DFT results

formula, space group, theory, result
CaMg11Zn, C2/m, r2SCAN meta-GGA, spectral width of the indefinite-permittivity range 0.00 eV; avg. Im ε_inter for λ from 800 to 2500 nm 64
NiTaHfP, P21/m, r2SCAN meta-GGA, elastic stiffness constant C46 -10.7 GPa
ScRhPtGa, I-4m2, r2SCAN meta-GGA, B0 178 GPa
La6CP2S3, C2/m, r2SCAN+rVV10, avg. Im ε_inter for λ from 800 to 2500 nm 2.1
Rh3MgSr4O12, Im-3m, r2SCAN meta-GGA, minimum rhodium–oxygen bond distance d_min 1.91 Å; minimum magnesium–oxygen bond distance d_min 2.02 Å; minimum strontium–oxygen bond distance d_min 2.78 Å
BiRuMg, I4/mmm, r2SCAN meta-GGA, DOS at EF with SOC 0.46 per eV per atom
TaOF3, P42/mnm, r2SCAN+rVV10, cell volume per atom 13 Å3/atom
MgAg2Zn2, C2/m, r2SCAN meta-GGA, Zn-site Vzz -1.20 ×10²¹ V/m²; η of the EFG at Zn 0.10; modulus of the zinc nuclear quadrupole coupling e²Qq/h 3.53 MHz; highest-frequency Zn NQR line 1.06 MHz
Ba4AlSi3, Pmm2, r2SCAN meta-GGA, "relative change in magnetic moment per unit volumetric strain, (dM/M)/(dV/V) -1.07; incompressibility K 30.7 GPa"
SrZrBi2, R-3m, r2SCAN+rVV10, elastic stiffness constant C11 88.2 GPa; elastic stiffness constant C12 26.4 GPa; elastic stiffness constant C13 40.0 GPa; elastic stiffness constant C33 81.7 GPa; elastic stiffness constant C44 44.8 GPa; elastic stiffness constant C14 20.0 GPa
CuNa6F12, R-3, r2SCAN shifted to the HSE06 gap, lowest photon energy with direct absorption coefficient α_dir ≥ 1 μm⁻¹ 3.29 eV; computed energy difference ΔE (absorption onset minus band gap) 0.60 eV; lowest photon energy with direct absorption coefficient α_dir ≥ 10 μm⁻¹ 4.21 eV; α_direct at λ = 589 nm 0.00 per μm; theoretical maximum power conversion efficiency of a 0.5 μm thick solar cell from direct absorption 1.7 %
Sn4NiCa3, Pmmn, r2SCAN meta-GGA, N_3d(EF) of Ca in states/(eV·Ca atom) 0.43; N_3d(EF) of Ni in states/(eV·Ni atom) 0.50; N_5s(EF) of Sn in states/(eV·Sn atom) 0.042; N_5p(EF) of Sn in states/(eV·Sn atom) 0.46
C10H7FN2O2, P21, r2SCAN+rVV10, ΔE_hull 236 meV/atom; crystal binding energy relative to isolated atoms 5.29 eV per atom; ρ 1.61 g/cm3
TaOSCl7, Pnma, r2SCAN+rVV10, mean Bader charge on tantalum atoms 2.64 e; mean Bader charge on oxygen atoms -1.31 e; mean Bader charge on sulfur atoms 1.70 e; mean Bader charge on chlorine atoms -0.43 e
GaAg3Ba, Imma, r2SCAN meta-GGA, unscreened plasma energy of the conduction electrons 3.33 eV; minimum Drude plasma frequency over polarization directions 3.25 eV; lowest plasmon energy 8.09 eV; −ε1/ε2 at 633 nm 0.39; percentage of solar radiation absorbed by an opaque slab 39 %; light transmittance τv of a 10 nm layer 32 %
C15H16N2O5S, P-1, HSE06 hybrid DFT, computed minimum direct band gap 4.34 eV; computed SOC-corrected band gap 4.33 eV